CuPt-ordered In2SbAs in R3m was studied in r2SCAN+rVV10, where its density ρ equals 5.64 g cm⁻³, its signed distance to the hull of all other phases (positive above) equals 27 meV/atom, its cohesion energy equals 3.04 eV atom⁻¹ and its density of states at the Fermi level equals 0.01 per eV per atom.

KMo6N9 in P-62m was studied in r2SCAN, where its density ρ equals 5.88 g cm⁻³, its signed distance to the hull of all other phases (positive above) equals 134 meV/atom, its cohesion energy equals 5.27 eV atom⁻¹ and its density of states at the Fermi level equals 0.41 per eV per atom.

Ta4C3N in I4/mmm was studied in r2SCAN, where its modulus of rigidity (G) equals 208 GPa and its E equals 517 GPa.

Li2Au3 in P4/m was studied in LDA, where its density ρ equals 13.52 g cm⁻³, its signed distance to the hull of all other phases (positive above) equals 7 meV/atom and its density of states at the Fermi level equals 0.22 per eV per atom.